Task: estimate the ωB97X-D3(BJ) result for the ligand-exchange pathway from AlH$_2$Cl + SiH$_4$ to AlH$_3$ + SiH$_3$Cl in the gas phase.
Answer: r(Al–H) for the bond formed in the first product 1.59 angstrom, Mayer bond order of the first product's new aluminum–hydrogen bond 0.95, charge on Al in the first product from Hirshfeld population analysis 0.49 e, length of the newly formed Si–Cl bond in the second product 2.05 angstrom, Si-Cl Mayer BO (bond formed, product 2) 1.13 and Hirshfeld partial charge q(Si) in the second product 0.34 e